Calculated properties

Calculations on Ac2GeCl2 in P-3m1 with r²SCAN+rVV10 yield an Ac c-axis RMS displacement at 298 K of 0.093 angstrom, a u_rms,⊥c(Ac, 298 K) of 0.088 angstrom, a Ge c-axis RMS displacement at 298 K of 0.093 angstrom, a u_rms,⊥c(Ge, 298 K) of 0.087 angstrom, a Cl c-axis RMS displacement at 298 K of 0.113 angstrom and a u_rms,⊥c(Cl, 298 K) of 0.111 angstrom.
With HSE06 with spin–orbit coupling, we obtain for electrons in BaAu2SnS4 in C2221 an absolute Seebeck coefficient S(T = 300 K) at doping level N = 1e+18 cm⁻³ of -374 uV/K, an absolute Seebeck coefficient S(T = 300 K) at doping level N = 1e+19 cm⁻³ of -187 uV/K, an absolute Seebeck coefficient S(T = 300 K) at doping level N = 1e+20 cm⁻³ of -56 uV/K and an absolute Seebeck coefficient S(T = 300 K) at doping level N = 1e+21 cm⁻³ of -22 uV/K.
Calculations on IrSb3S6 in P21/m (at 600 kelvin) with r²SCAN+rVV10 yield a median mean free path of heat-carrying phonons of 6.3 nm, a median group speed of heat-conducting phonon modes of 1.7 km/s and a median relaxation time τ of the heat carriers of 3.3 ps.
With r2SCAN, we obtain for silver oxalate (AgCO2) in P21/c a max. polar LO freq. of 1665 cm-1.